Compound	Case	Theory	Near-Fermi-level density of states (DOS, window half-width ≈ 0.2 eV) [states/eV per atom]	Strain energy [meV atom⁻¹]	σ (uniaxial, tension positive) [GPa]
monoclinic WP2	uniaxially strained by -3% along [100]	HSEsol	0.152	18.90	-14.48